bare θ-TaN(0001), ending in Ta, surface Ta atom (bonded to 3 N, and to 2 C, O and Mo of the adsorbate; level with the adsorbate-free surface's top heavy atom) beside reacted Mo(CO)6 (split into C5MoO5 (on Ta) and CO (on Ta)), coverage 1.12 per nm² by r2SCAN+rVV10 (remark: the surface is metastable, as it has a lower form; other products may be lower) → smallest bonded Ta–N distance 2.17 Å, longest Ta–N bond 2.27 Å, shortest Ta–C_ads bond distance 2.03 Å, d_max(Ta–C) to the adsorbate 2.26 Å, surface–adsorbate Ta–O bond length 2.23 Å, surface–adsorbate Ta–Mo bond length 2.86 Å